Simulation summary

bare CoSi2(111), ending in a Si-Co-Si trilayer, surface Co atom (bonded to 7 Si, and to C of the adsorbate; 0.5 Å below the adsorbate-free surface's top heavy atom) beside reacted hexafluorobutadiene (split into C4F5 (on Co and Si) and F (on Si)), coverage 0.91 per nm² by PBEsol ΔSCF on r2SCAN+rVV10 geometries (remark: its lab check passed, but had no case like this; other products may be lower) → Co 2p3/2 core-level shift with respect to the substrate line 0.09 eV
clean Co(0001), surface Co atom (bonded to 9 Co, and to Al of the adsorbate; level with the adsorbate-free surface's top heavy atom; one of 3 alike) beside reacted AlCl3 (split into AlCl (on Co) and 2 × Cl (on Co)), adsorbed at an areal density of 1.19/nm² by PBEsol ΔSCF on r2SCAN+rVV10 geometries (remark: its lab check passed, but had no case like this; other products may be lower; about the mean of a spin-split line) → Co 2p3/2 core-level shift with respect to the substrate line -0.13 eV